Calculated properties

Task: estimate the RPBE result for the (210) surface of ZrAs2 (space group Pnma).
Answer: energy of hydrogen adsorption with the revised Perdew–Burke–Ernzerhof (RPBE) functional 0.21 eV

Q: What does r2SCAN+rVV10 give for Au1 Sb1 Te1 (space group C2/m)?
A: The compression modulus is 24 GPa.

Q: What does DFT-r2SCAN give for Cu4 Hg1 S8 Si2 Zn1 (space group P-42m)?
A: The volume is 18.6 Å³ per atom.

Q: What does DFT-r2SCAN give for Mg1 S1(110) (space group F-43m)?
A: The valence band maximum below the vacuum level is 6.59 eV.

Task: estimate the DFT-r2SCAN result for Hf1 N5 Y4 (space group I4).
Answer: degree of elongation of the equilibrium particle shape 1, flatness of the crystal's equilibrium form 1.04, Wulff-shape surface energy Σγ_hkl A_hkl/ΣA_hkl 1.212 J/m², nanoparticle formation energy (size 5 nm) -1.811 eV per atom and sphericity of the equilibrium crystal shape 0.81

Q: What does DFT-r2SCAN give for Cd1 Mg1 P4 Si2 (space group I-4)?
A: The ρ is 3.13 g/cc, the formation energy ΔEcp relative to the most competing phases is -2 meV atom⁻¹ and the cohesive energy Ec is 3.62 eV per atom.

Task: estimate the r2SCAN+rVV10 result for chalcopyrite CdGeP2(110) (space group I-42d).
Answer: specific surface energy 0.85 J/m²

Q: What does DFT-r2SCAN give for Ga2 O9 Y4(20-1) (space group P21/c)?
A: The valence band maximum below the vacuum level is 5.52 eV.

Q: What does DFT-r2SCAN give for Rh7 Ti1 (space group Fm-3m)?
A: The ρ is 11.54 g/cc, the formation energy ΔEcp relative to the most competing phases is -18 meV atom⁻¹, the cohesive energy Ec is 5.70 eV per atom and the Fermi-level density of states is 0.79 per eV per atom.

Q: What does DFT-r2SCAN give for Ge1 Mg1 Zn1 (space group F-43m)?
A: The compression modulus is 66 GPa.

Task: estimate the r2SCAN, harmonic result for alpha-ZrSi (space group Pnma).
Answer: r2SCAN frequency of the lowest optical mode at Γ (negative values denote imaginary frequencies) 152 1/cm, r2SCAN frequency of the highest-lying Γ phonon before the LO-TO correction 396 1/cm, DFT (r2SCAN) frequency of the lowest-lying period-doubling lattice mode (imaginary taken as negative) 96 1/cm, largest-magnitude imaginary frequency in the r2SCAN phonon spectrum (shown as negative, 0 if none) 0 1/cm, maximum phonon frequency (r2SCAN) 404 1/cm and average phonon frequency ⟨ω⟩ calculated with r2SCAN 253 1/cm

Q: What does a fit to the RPA's screening (on r2SCAN's bands) give for Bi1 O3 Sc1 (space group R3c)?
A: The range-separation parameter is 1.38 Å⁻¹.